Simulation summary

DFT (PBEsol) gives tetragonal Na2LiPSe4 (space group I-4, No. 82) a computed band gap of 1.31 eV.